DFT results

compound  space group  system  functional  remark  result
Si–Si bond breaking by HF attack on SiH2(OH)-Si(SiH3)3 in water (cluster model for Si)  -  extra explicit waters: 3, etchant: 1 M, mechanism: associative  LC-ωPBE-D3(BJ)/SMD//B3LYP-D4  this method missed its lab check  free energy of the pre-reaction complex with respect to the isolated reactants at 25 °C 17.0 kJ/mol; G(TS1) − ΣG(isolated reactants) at 25 °C (Si–F bond formation and 2 H transfers) 52.4 kJ/mol; ΔG(INT1, adduct) at 25 °C relative to separated reactants 51.3 kJ/mol; Gibbs free energy of the second intermediate (bond cleaved, new group on the central atom) relative to the separated reactants at 25 °C 60.6 kJ/mol; Gibbs free energy of the product complex relative to the separated reactants at 25 °C -71.1 kJ/mol
amorphous InGaZnO4 of low density (4.75 g/cm³)  -  Ga atom (bonded to 4 O; 3.23 Å from the defect) at an O vacancy (charge +2; the missing O was bonded to 3 In; nearest metals In at 2.3 Å, In at 2.5 Å, In at 2.7 Å, Ga at 3.2 Å and Ga at 3.6 Å)  HSE06 on r²SCAN geometries  such values missed their lab check; a learned potential made the glass; the sign means little, as η is near 1  gallium-71 quadrupolar coupling C_Q -13.2 MHz
anti-aligned SnSe2 bilayer in the AbC AcB registry  -  +2% equibiaxial strain, bottom-up stacking notation, uppercase anions  r²SCAN+rVV10  not checked against measurements  valence band maximum at 0.33 of the way from Γ to M relative to the upper vacuum level -6.449 eV; layer-resolved VBM weight (layer 1, numbered bottom to top) 60 %; layer-resolved VBM weight (layer 2, numbered bottom to top) 40 %; CBM energy at the M point referenced to the top-surface vacuum level -5.422 eV; projected weight of the lowest-energy conduction band state on layer 1 from the bottom 35 %; projected weight of the lowest-energy conduction band state on layer 2 from the bottom 65 %
conversion of surface-bound SiI2OC(CH3)(CHC(CH3)(O)) to surface-bound SiIOC(CH3)(CHC(CH3)(O)) plus one I adatom on the silicon-terminated (011) face of IrSi (b the shortest axis, c the longest)  -  -  RPBE//rev-vdW-DF2  the top lies below the separated reactants or products  forward barrier Ea,fwd, referenced to the adsorbed reactant -0.12 eV
MgIn3  Pm-3m  r2SCAN structure  LAK  -  mean Fermi velocity vF 15.4 ×10⁵ m/s
reaction of [SnF2(OH)2(H2O)2] with HF in water to give [SnF3(OH)(H2O)2] and H2O  -  -  ωB97M-V/SMD//B3LYP-D4 with 12 explicit outer waters plus a DLPNO-CCSD(T) correction found without them  not checked against measurements, and ωB97M-V/SMD's mean absolute error on binding constants is 1.8 log units  log K at 25 °C 3.4
aqueous cleavage of the Ti-N bond of Ti(OH)3-NHTi(OH)3 (a cluster model of the oxidised surface of a nitride of Ti) by oxalic acid  -  explicit solvation by 3 further H2O, 1 mol dm⁻³ etchant, mechanism in which the metal first coordinates the new ligand  LC-ωPBE-D3(BJ)/SMD//B3LYP-D4  this method missed its lab check; the change with temperature is unreliable; rough, as its top isn't a saddle; the metal has fewer neighbors than in many solids, so may react far more easily than its film; the metal may hold too few waters; ωB97M-V's barriers on metals are below measured ones; forms with a further bridge, which can be much lower, were left out  decadic logarithm of the Eyring–Polanyi rate per bond in s⁻¹ at 80 °C with etchant at 1 mol dm⁻³ 2.7
unimolecular decomposition IrH⁻ → Ir⁻ + H in vacuum  -  -  ωB97M-V//ωB97X-D3(BJ)  not checked against measurements; includes a large, rough spin-orbit shift  dissociation energy at 0 K 2.77 eV
SiH2Cl2 adsorbed on Si-terminated C49-TiSi2(021) (axes a < c < b)  -  -  rev-vdW-DF2  this method missed its lab check; some starts fell apart, so it may be short-lived  adsorption energy, with more negative values meaning stronger binding -0.33 eV; ΔEf (vs. HCl(g), SiH4(g), H2(g)) -1.92 eV
hexagonal NbInS2  P-6m2  relaxed using the r2SCAN functional  LAK + Boltzmann transport with a constant mean free path  not checked against measurements  orbital contribution to the transverse MR ratio (3-axis avg., B·λ = 100 T·nm) 1.3 %; orbital contribution to the transverse MR ratio (3-axis avg., B·λ = 1000 T·nm) 39 %; orbital magnetoresistance with field parallel to current (average of three axes, B times mean free path = 100 T nm) 0.40 %; orbital magnetoresistance with field parallel to current (average of three axes, B times mean free path = 1000 T nm) 8.0 %
bare (-111) surface of monoclinic ZrO2  -  C atom (bonded to H, N and C; one of 2 alike) of intact adsorbed pyridine, adsorbed at an areal density of 0.75/nm²  HSE06 ΔSCF on r²SCAN+rVV10 geometries  its lab check passed, but had no case like this  C 1s core ionization energy (relative to the vacuum level of the surface with no adsorbate, calibrated using one experimental peak) 291.45 eV
monoclinic HfO2  -  As_O defect, oxygen site having 3 hafnium neighbours, mean distance 2.08 Å, excess of spin-up over spin-down worth 1 μB at charge 0 and 0 μB at charge -1  DD-r²SCAN  one charge is never the lowest (negative U); the host also self-traps holes; such values missed their lab check  vertical emission energy for radiative hole capture at charge state -1 3.00 eV; vertical excitation energy from the VBM to the defect level, initial charge state 0 4.92 eV
two-atom system of uncharged Fe and Bi in free space  -  lowest state found, referenced to the free atoms  scalar-relativistic r²SCAN  not checked against measurements  interatomic potential energy U(r) at r = 0.35 Å 7730.4 eV; interatomic potential energy U(r) at r = 0.4 Å 5290.5 eV; interatomic potential energy U(r) at r = 0.45 Å 3749.1 eV; interatomic potential energy U(r) at r = 0.5 Å 2716.0 eV; interatomic potential energy U(r) at r = 0.6 Å 1459.1 eV; interatomic potential energy U(r) at r = 0.7 Å 819.5 eV
amorphous indium zinc oxide with an atomic In:Zn ratio of 1:2  -  O atom (bonded to 3 In and 2 Zn at 2.06 to 2.54 Å), no defects, quench #2  LAK on r²SCAN geometries  such values missed their lab check; a learned potential made the glass  oxygen-17 quadrupolar coupling C_Q -1.40 MHz
wurtzite GaN with 16.7% Lu on the cation sublattice  -  (0001) film, -3% epitaxial strain, one Ga40Lu8N48 SQS supercell  r²SCAN+rVV10  not checked against measurements  thickness-mode electromechanical coupling coefficient kt² 1.0 %
antipolar orthorhombic (Pbca) HfO2 with In on 6.25% of the cation sites and Ta on 6.25% of the cation sites  -  stress-free, one quasi-random Hf28In2Ta2O64 cell  r2SCAN  not checked against measurements  pseudocubic short-axis length 5.004 Å; second-longest pseudocubic lattice parameter 5.062 Å; largest pseudocubic lattice parameter 5.226 Å